HfO2/GaN(0001) interface, N dangling bond (backed by three Ga) (charge +1; 0.9 Å into the GaN from the interface at the N face (000-1) of GaN; nearest its centre are N at 0.0 Å, O at 1.5 Å and Ga at 1.9 Å) in a stack by PBEsol on HSE06 geometries (remark: atoms' shifts narrowly missed their lab check; one small model of the interface; the defect has rebonded away from its first site) → initial-state Ga 2p binding-energy shift caused by the defect (one atom 3.2 Å from the defect's centre) 0.11 eV, initial-state N 1s binding-energy shift caused by the defect (mean over 2 atoms 3.3 Å from the defect's centre, the lower in value of 2 sorts there) 0.07 eV, initial-state N 1s binding-energy shift caused by the defect (one atom 3.3 Å from the defect's centre, the higher in value of 2 sorts there) 0.16 eV, initial-state Hf 4f binding-energy shift caused by the defect (one atom 3.4 Å from the defect's centre) 0.17 eV